{"compound": "TlSnF3", "space_group": "Pm-3m", "system": "at 4.5 GPa", "method": "PBE", "calculated band gap Eg [eV]": 0.18}